First-principles data

Task: estimate the r2SCAN result for Y3O3S in R-3, No. 148 (300 K).
Answer: phonon frequency below which 50% of the heat is carried 72 cm-1 and phonon frequency below which 90% of the heat is carried 156 cm-1

Q: What does PBEsol with spin–orbit coupling give for Ba4PtGa3 in Pmm2?
A: The energy below which phonons contribute half of the electrical resistivity at 77 K is 6.4 meV.

Task: estimate the r2SCAN+rVV10 result for FeOCl-type ZrNBr (300 K).
Answer: median mean free path of heat carriers 16 nm, median speed of heat-carrying phonons 3.0 km s⁻¹ and median lifetime of the phonons responsible for heat conduction 6.1 ps

Task: estimate the r2SCAN result for Ta2Ni3S8 in Pbam, No. 55.
Answer: NN Ni–S separation 2.20 Å and NN Ta–S separation 2.41 Å

Task: estimate the r2SCAN+U result for VP2O7 in C2/c, No. 15.
Answer: root-mean-square displacement of V along one axis at 0 K 0.040 Å, root-mean-square displacement of P along one axis at 0 K 0.041 Å and root-mean-square displacement of O along one axis at 0 K 0.059 Å

Q: What does r2SCAN give for SrZn(SeO4)2 in R-3, No. 148?
A: The constant-volume specific heat (Cv, 298 K) is 0.508 J g⁻¹ K⁻¹.

Task: estimate the HSE06 with spin–orbit coupling result for n-type conduction in ordered LaGa0.5Al0.5O3 in C2/m, No. 12.
Answer: Seebeck coefficient (1e+18 cm⁻³ doping, 300 K) -424 uV/K, Seebeck coefficient (1e+19 cm⁻³ doping, 300 K) -231 uV/K and Seebeck coefficient (1e+20 cm⁻³ doping, 300 K) -74 uV/K

Q: What does r2SCAN give for Ti4NbC4 in I4/m, No. 87?
A: The energy below which phonons contribute half of the electrical resistivity at 77 K is 14 meV.

Task: estimate the r2SCAN+rVV10 and r2SCAN result for CaIn2P2 in R-3m, No. 166.
Answer: wavenumber ν̃ of the most intense IR line 264 cm-1, integrated molar absorption coefficient of the strongest IR band 1983 km/mol, total integrated IR intensity 3048 km/mol and highest polar LO phonon frequency 334 cm-1

Q: What does HSE06 with spin–orbit coupling give for free holes in BaUSi2O8 in Cmcm, No. 63 (remark: The holes are so heavy that they may hop rather than move in bands, which the calculation assumes)?
A: The Seebeck coefficient (1e+18 cm⁻³ doping, 600 K) is 789 uV/K, the Seebeck coefficient (1e+19 cm⁻³ doping, 600 K) is 591 uV/K, the Seebeck coefficient (1e+20 cm⁻³ doping, 600 K) is 392 uV/K and the Seebeck coefficient (1e+21 cm⁻³ doping, 600 K) is 192 uV/K.

Task: estimate the r2SCAN+rVV10 result for BaAu2GeSe2S2 in C2 (at 300 K).
Answer: phonon frequency at 50% of cumulative κ_lat (grain size 100 nm) 30 cm-1 and phonon frequency at 90% of cumulative κ_lat (grain size 100 nm) 69 cm-1

Q: What does r2SCAN+rVV10 give for ordered Mg0.5Hg0.5Te in I-42d, No. 122?
A: The vibrational free energy F_vib at T = 50 K is 20 meV per atom, the vibrational free energy F_vib at T = 100 K is 11 meV per atom, the vibrational free energy F_vib at T = 200 K is -20 meV per atom, the vibrational free energy F_vib at T = 298 K is -62 meV per atom, the vibrational free energy F_vib at T = 600 K is -235 meV per atom and the vibrational free energy F_vib at T = 1000 K is -525 meV per atom.